First-principles data

We ran r2SCAN on CaZn2Ga3 [Immm] and found that its volume-normalized absorption cross section of a small nanosphere in water (400–700 nm) is 11 μm²/μm³ and its volume-normalized absorption cross section of a small nanosphere in water (700–1350 nm) is 2.6 μm²/μm³.
When YAgS2 [P3m1] is calculated with r2SCAN, the G is 16.8 GPa, the modulus of elasticity is 46.4 GPa, the Poisson ratio (ν) is 0.38, the calculated density is 4.64 g cm⁻³, the bulk modulus under hydrostatic loading is 65.6 GPa and the A_U is 3.4.
We ran r²SCAN+U on CoFe2V3(PO4)6 [P1] and found that its mean net atomic charge of Co from Bader analysis is 1.53 e, its mean net atomic charge of Fe from Bader analysis is 1.59 e, its mean net atomic charge of V from Bader analysis is 2.32 e, its mean net atomic charge of P from Bader analysis is 3.90 e and its mean net atomic charge of O from Bader analysis is -1.46 e.
When Mg3AgAu12 [P4/mmm] is calculated with r2SCAN, the unscreened Drude plasma frequency ħω_p is 7.65 eV, the smallest principal Drude plasma energy ħω_p is 7.34 eV, the plasmonic quality factor −ε_1/ε_2 at 633 nm is 2.4, the solar absorptivity of the opaque material is 20 %, the luminous transmittance T_lum for a 10 nm thin film is 47 % and the hyperbolic window width is 0.00 eV.
When iridium-193 Mössbauer spectra of Y5Ir4Pd [P4/mmm] is calculated with r2SCAN, the average Mössbauer isomer shift (IS) referenced to iridium metal is 1.45 mm/s.
We ran r2SCAN on U4Re7Si6 [Im-3m] and found that its C11 is 374 GPa, its C12 is 133 GPa and its C44 is 120 GPa.
When CoNi2Cu [Pmmm] is calculated with r2SCAN, the Co magnetic moment is 2.06 Bohr magnetons and the Ni magnetic moment is 0.69 Bohr magnetons.
We ran r²SCAN+rVV10 shifted to the HSE06 gap on Rb4Au2SbP [Amm2] and found that its refractive index n along [100] at λ = 589 nm is 3.43, its RI at 589 nm (along b) is 2.81 and its refractive index along the c axis at 589 nm is 3.48.
We ran r²SCAN+rVV10 on HfSeS [P21/m] and found that its avg. Bader vol. (Hf) is 12.5 Å^3, its avg. Bader vol. (Se) is 31.0 Å^3 and its avg. Bader vol. (S) is 28.4 Å^3.
When Sc8Ni2Au [C2/m] is calculated with r2SCAN, the shortest Sc–Ni distance is 2.53 Å, the shortest Sc–Au distance is 2.85 Å and the nearest-neighbour spacing d(Sc–Sc) is 3.09 Å.
We ran r2SCAN on NbMnB3 [Cmcm] and found that its electronic DOS at the Fermi energy is 0.27 per eV per atom.
We ran r2SCAN on silica (SiO2) [P6522] and found that its m_h* (ab plane) is 13 m_e and its c-axis hole effective mass is 9.4 m_e.